| Crystal | Space group | Case | Method | Result |
|---|---|---|---|---|
| NbMo3 intermetallic | Immm | - | G0W0@r2SCAN | inelastic lifetime τ of 2 eV electrons in the G0W0 approximation 17.0 fs; electron inelastic mean free path λ at 2 eV in the G0W0 approximation 8.2 nm; electron inelastic mean free path λ at 5 eV in the G0W0 approximation 1.4 nm; hot-hole lifetime at 2 eV (G0W0) 9.3 fs; inelastic scattering length of holes at 2 eV in the G0W0 approximation 4.1 nm |
| Ba3Ta2O8 (barium tantalum oxide) | R-3m | - | r2SCAN | calculated energy band gap 5.22 eV |
| CaAl2Ge2O8 | P-3 | (10-11) surface | r2SCAN | surface energy γ 0.94 J/m2 |
| Rh4ZnSi2 | P4/mmm | - | anisotropic Eliashberg theory in r2SCAN | r2SCAN superconducting critical temperature from the anisotropic Eliashberg equations 0.0 K |